Simulation summary

1. [Ce(C₇H₅O₂)(H₂O)₇]2+ in water, capped square antiprismatic, doublet, ligand bound by 2 carboxyl O; ligand, in any protonation state: benzoate: B3LYP-D4/C-PCM with 12 explicit outer waters d_av(Ce–O_carboxyl) 2.594 angstrom, mean Ce–O(aqua) distance 2.621 angstrom, number of hydrogen bonds accepted from the solute by outer-shell water molecules 14, number of hydrogen bonds donated to the solute by outer-shell water molecules 7